Computed values

- orthorhombic (Pca2_1) Hf0.5Zr0.5O2(001) ferroelectric capacitor with Mo(110) electrodes at zero bias, film thickness 8 cation layers, ordered cations, bcc Mo constrained to the film's in-plane lattice, abrupt junctions, one domain, P vs. cubic fluorite, top interface fully Al-substituted in its last cation plane and deficient by 1/2 O per cation of that plane, P towards the substituted interface: TASK on r²SCAN+rVV10 geometries (remark: not checked against measurements) shift of the top interface's electron barrier from the stoichiometric interface's -0.56 eV
- w-aluminum nitride, diffusion of the As_N-V_N complex, path: the lowest for long-range travel within one plane, charge +1: HSE06 (remark: not checked against measurements) migration barrier 5.04 eV
- loss of F from Al(N(CH3)2)F* forming Al(N(CH3)2)* and F* over Al3Ta(110) (Al-terminated): harmonic transition-state theory on rev-vdW-DF2 (remark: this method missed its lab check on barriers) log10 of the forward rate constant in s⁻¹ (200 °C) 3.2, log10 of the forward rate constant in s⁻¹ (300 °C) 4.8, log10 of the forward rate constant in s⁻¹ (400 °C) 5.9, log10 of the backward rate constant in s⁻¹ (300 °C, per site at unit coverages) 12.1
- monolayer GaSe-type AlS on a polar monolayer of CuInP2S6, √3×√3 on 1×1 cells, rotated by 30°, the polar layer strained to fit, the polar layer's dipole away from GaSe-type AlS, which lies on its side without the Cu: HSE06 on r²SCAN+rVV10 geometries (remark: not checked against measurements) valence band offset (GaSe-type AlS's edge minus the polar layer's) 0.387 eV, valence band edge of GaSe-type AlS relative to the vacuum below the polar layer -6.210 eV, conduction band offset (GaSe-type AlS's edge minus the polar layer's) 0.502 eV, conduction band edge of GaSe-type AlS relative to the vacuum below the polar layer -3.382 eV
- AlIr (space group Pm-3m), V_Ir–S complex: PBEsol on rescaled r²SCAN geometries (remark: not checked against measurements; the real crystal is probably full of vacancies, unlike this ideal one; the small cell strains the interstitial, raising its energy) log10 of the vacancies per host atom needed to trap half of the S (100 °C) -50.8, log10 of the vacancies per host atom needed to trap half of the S (400 °C) -28.4, log10 of the vacancies per host atom needed to trap half of the S (800 °C) -18.1
- free-electron attachment to gas-phase Fe(O2CH) producing the atomic iron anion and neutral O2CH: B2GP-PLYP-D3(BJ)//ωB97X-D3(BJ) (remark: not checked against measurements; a ground state's spin is unsure) thermochemical threshold energy at 0 K 3.76 eV
- surface-fluorinated β-Ga2O3(010), 11.6 F nm⁻², ligand transfer F* + AlCl(CH3)2 → Cl* + AlF(CH3)2, which hands Cl to a top Ga atom (originally bonded to 3 F and 2 O; already with 2 Cl in place of as many F), 1.37 nm² supercell: r²SCAN+rVV10 (remark: not checked against measurements; other bonds change too; the ligand ends on another atom; the surface is metastable, as it has a lower form) reaction energy (from the separated reactants to the separated products) -0.55 eV, desorption energy of the gaseous product 1.26 eV
- diamond cubic Si (space group Fd-3m), Al on Si's site next to interstitial Cr, charge 0, spin 5/2, about C3v symmetry, nucleus: Si with 4 Si at 2.35 to 2.36 Å, 4.56 Å from the atom with the most spin, mean of 3 alike: HSE06 (remark: the isotropic part lacks core polarization) isotropic ²⁹Si hyperfine coupling a -2.90 MHz, axial ²⁹Si hyperfine coupling b (A∥ = a + 2b) -0.20 MHz
- oxidative addition reaction Ru(CH2CHCH2)2 + H2 → RuH2(CH2CHCH2)2 in the gas phase: ωB97X-D3(BJ) Hirshfeld charge on the Ru in the first reactant 0.36 e, H-H distance (reacting bond in the second reactant) 0.76 Å, H-H Mayer bond order (reacting bond in the second reactant) 1.00
- amorphous TiO2 with 4.1 OH per nm², reaction O-H* + RuCpEt(CO)2 → O-Ru(C5H5)(CO)2* + C2H6 (RuCpEt(CO)2 = dicarbonyl(cyclopentadienyl)(ethyl)ruthenium), 1.46 nm² cell, gas at 10 Pa: transition-state theory on ωB97M-V//r²SCAN+rVV10 (remark: r2SCAN+rVV10 missed its lab check on sticking probabilities; one patch of a glass that a learned potential made) log10 of the net rate per site in s⁻¹, ignoring competing reactions (150 °C) -2.4, log10 of the net rate per site in s⁻¹, ignoring competing reactions (250 °C) -2.3, log10 of the net rate per site in s⁻¹, ignoring competing reactions (350 °C) -2.1, log10 of the net rate per site in s⁻¹, ignoring competing reactions (450 °C) -2.0
- amorphous In-Ga-Zn oxide (In:Ga:Zn = 2:1:1), In atom (bonded to 5 O; 2.51 Å from the defect) at an O vacancy (charge 0; the missing O was bonded to 2 In and 2 Zn; nearest metals Zn at 1.6 Å, Zn at 1.9 Å, In at 2.1 Å, In at 2.5 Å and Ga at 3.4 Å): HSE06 on r²SCAN geometries (remark: such values missed their lab check, which had only other elements; a learned potential made the glass) quadrupole coupling C_Q of ¹¹⁵In -164 MHz
- Ge–Si hydrolysis (cluster: GeH(SiH3)(OH)-SiH3, model for: SiGe, reagent and solvent: water), direct pathway with no adduct intermediate, in pure water, 3 extra water molecules treated explicitly: ωB97M-V/C-PCM//B3LYP-D4 (remark: this method missed its lab check) Gibbs energy of the reactant complex relative to the separated reactants (25 °C) 14.5 kJ/mol, Gibbs energy of the transition state relative to the separated reactants (Ge-O forms, Ge-Si breaks and H transfer, 25 °C) 174.6 kJ/mol, Gibbs energy of the product complex relative to the separated reactants (25 °C) -3.7 kJ/mol
- free-standing (100) slab of tetragonal (P42/nmc) Hf0.5Zr0.5O2 with 8 cation layers, indices for lattice parameters 3.6, 3.6 and 5.2 Å, cation planes alternately Hf and Zr, ε_biaxial = +1.5%, pristine surfaces: r²SCAN on r²SCAN+rVV10 geometries (remark: not checked against measurements; the film left that phase as it relaxed, and what it became depends on the search) excess energy per surface area (mean of both faces, relative to the equally strained crystal) 1.322 J/m², energy relative to the bulk monoclinic (P21/c) phase without strain 514.4 meV per cation, magnitude of the difference between its faces' vacuum levels 0.00 eV
- fluorine in place of oxygen in a stack of (010)-oriented monoclinic HfO2 between (110)-oriented tungsten electrodes with 5.6 additional oxygen atoms per square nanometer, 3-fold Hf-coordinated site in m-HfO2, 9.9 Å from the electrode's outermost plane at interface 1, 9.4×10¹³ cm⁻²: LAK (remark: one site in one model; not checked against measurements) formation energy at the electrode's Fermi level (against F2 molecules and O2 molecules) 0.38 eV
- Si36O75H6 model of amorphous SiO2 with a 1:6 OH-to-Si ratio, reaction Si-O + H2 → Si-H + H-O of one molecule with one Si-O bond, attack at the Si of one SiO4 unit, 1.62 Å bond taken as typical, leaving O shared by 2 Si with a bridging angle of 131°: PBE0-D3(BJ) on r²SCAN+rVV10 geometries (remark: barely checked against measurements; the glass is a bond-switching model; probably about 0.2 eV too low, to judge by coupled cluster on molecules) transition-state energy (relative to the free gas and the empty glass) 2.58 eV, activation barrier (from the molecule's lowest state beside the bond) 2.18 eV
- hexagonal La2O3 (space group P-3m1), interstitial O, charge -1, spin 1/2, about C2h symmetry, nucleus: La with 8 O at 2.35 to 2.85 Å, 2.65 Å from the atom with the most spin, mean of 4 alike: DD-PBE0 on HSE06 geometries (remark: this charge is never the stable one) net spin on the atom (in its Voronoi cell) -0.004 electrons
- isolated neutral B–Si atom pair, lowest electronic state found, unrestricted calculation: scalar-relativistic r²SCAN expectation value of S² (1.3 Å apart) 1.05, expectation value of S² (1.4 Å apart) 1.09, expectation value of S² (1.5 Å apart) 3.76, expectation value of S² (1.6 Å apart) 3.76
- 4H polytype of SiC (P6₃mc) in which phosphorus occupies 0.781% of the carbon sites (3.8×10²⁰ dopants per cm³), periodic array of neutral dopants, site beside 4 Si (quasi-cubic), at the undoped r2SCAN lattice, site symmetry 3m: r2SCAN (remark: not checked against measurements; another form is close in energy, and other methods may prefer it) mean nearest-neighbor distance of P 2.145 Å, shortest nearest-neighbor distance of P 2.144 Å, longest nearest-neighbor distance of P 2.149 Å, displacement of P from the lattice site 0.02 Å, mean nearest-neighbor distance of the replaced atom in the undoped host 1.887 Å, mean linear lattice strain if the cell were freed 0.154 %
- In-Ga-Zn oxide (amorphous, 10:1:1 metal atomic ratio), O atom (bonded to 3 In; 2.93 Å from the defect) at interstitial H (charge -1; as a hydroxyl; nearest metals In at 2.6 Å, Zn at 2.6 Å, In at 2.7 Å, In at 2.8 Å and Zn at 2.9 Å): r2SCAN (remark: not checked against measurements; a learned potential made the glass; it may ionize in a larger cell; metals trap two of the electrons, and in HSE06 such forms are almost never as stable as charge +1; without the cell's charged background, about 0.2 eV higher per unit of positive charge; with the core hole its sign may differ) initial-state O 1s binding-energy shift (relative to its element's mean in the defect-free film) -0.38 eV, initial-state O 1s binding-energy shift (relative to the same atom without the defect) -0.22 eV
- gaseous RuO2H2, name: dihydridodioxoruthenium: ωB97M-V//ωB97X-D3(BJ) (remark: not checked against measurements; the double hybrid and the other functionals disagree) vertical ionization energy 11.21 eV
- reaction ReO2(NH2)(g) → ReO2(g) + NH2(g): ωB97M-V//ωB97X-D3(BJ) (remark: not checked against measurements) bond dissociation energy at 0 K 4.72 eV
- amorphous In-Ga-Zn oxide (In:Ga:Zn = 1:1:2), In atom (bonded to 6 O; 3.89 Å from the defect) at an O vacancy (charge 0; the missing O was bonded to 2 In and 2 Zn; nearest metals Zn at 1.7 Å, In at 2.0 Å, In at 2.1 Å, Zn at 2.4 Å and In at 3.2 Å): HSE06 on r²SCAN geometries (remark: such values missed their lab check, which had only other elements; a learned potential made the glass) quadrupole coupling C_Q of ¹¹⁵In 230 MHz
- a-SiO2 with 4.1 F atoms/nm², etch step (*O)SiF3 + CH3F(g) → *OCH3 + SiF4(g) (CH3F breaking the last Si-O back bond; once the site has reacted with 1 HF), Si site with initial Si-F bond lengths of 1.56, 1.57 and 1.57 Å and Si-O of 1.61 Å, cleavage of the 1.61 Å bond, 1.45 nm² surface cell: HSE06-D3(BJ)//r²SCAN+rVV10 (remark: one edge is a state of the slab's back; one patch of a glass that a learned potential made; one site of one small amorphous model; the surface is metastable, as it has a lower form) calculated gap of the thin slab with its surface states (before the step) 7.63 eV, highest occupied level of the slab (before the step, relative to vacuum) -9.85 eV, lowest unoccupied level of the slab (before the step, relative to vacuum) -2.22 eV, calculated gap of the thin slab with its surface states (at the transition state) 4.80 eV, calculated gap of the thin slab with its surface states (after the step, with any gaseous product gone) 6.97 eV, highest occupied level of the slab (after the step, with any gaseous product gone, relative to vacuum) -9.02 eV
- CH2C(O)CHC(CH2)O adsorbed on the (010) surface of ScSi with mixed Sc/Si termination (lattice parameters c < a < b): optB88-vdW//rev-vdW-DF2 (remark: the same calculation in rev-vdW-DF2 missed its lab check) formation energy (against CH4(g), H2O(g) and H2(g)) 2.00 eV